Simulation summary

tetragonal Al2RuCo [P4/mmm, tetragonal] by DFT-PBE -> cell volume per atom 13 Å³/atom
monoclinic Si8C7Ge [Pm, monoclinic] by DFT-PBE -> DOS near E_F (about ±0.4 eV) 0.076 states/eV per atom
MgBi2TiO6 [R3], -0.8% biaxial strain in the (0001) plane by DFT (LDA) -> lattice constant a 5.479 Å, c lattice constant 13.73 Å, volumetric mass density 8.183 g cm⁻³, average nearest-neighbor distance ⟨d_NN⟩ 2.014 Å, d_min(O–first shell) 1.877 Å, longest O–X distance (X = first-shell neighbor) 2.367 Å
orthorhombic Al3AsSb2 [Imm2, orthorhombic] by DFT-PBEsol -> isotropic aggregate V_S 2.787 km/s, Debye temperature derived from elastic moduli 308.1 K, direction-averaged hole mass m_h (harmonic mean) 0.188 m₀
monoclinic HfFe3Cs2F12 [C2/m, monoclinic] by DFT-r2SCAN -> maximum site-projected spin moment 3.700 μB
orthorhombic ordered Ti0.5Hf0.5O2 [Cmmm, orthorhombic] by GW (G₀W₀@PBE) -> calculated smallest valence-to-conduction band gap at the same k-point 3.820 eV
orthorhombic Sn3AlBa4 [Pmm2, orthorhombic] by RPBE -> formation energy per atom -0.7 eV atom⁻¹
monoclinic VW3Se2Te6 [Pm, monoclinic] by PET-MAD-S 1.6 (machine-learned potential) (remark: doubtful: it includes the strain energy of another functional's geometry) -> formation energy per atom -0.3 eV atom⁻¹
monoclinic Ni4Pt4GeSi7 [Pm, monoclinic] by SevenNet-0 (machine-learned potential) -> G_VRH 36.24 GPa, Young's modulus E in the Hill approximation 101.2 GPa
cubic TiNi4GeO8 [F-43m, cubic], +1.5% (111) biaxial strain by DFT-PBE -> calculated band-gap energy 0.9 eV
PbGeS2Se2, two-dimensional (2D) nanosheet, at the lattice parameters of SnGeS2Se2 by PBE+D3(BJ) (remark: doubtful) -> electron work function 5.6 eV
bcc zirconium by DFT-PBEsol -> DOS near E_F (about ±0.2 eV) 1.669 states/eV per atom, mean carrier speed at the Fermi energy 4.299 10⁵ m/s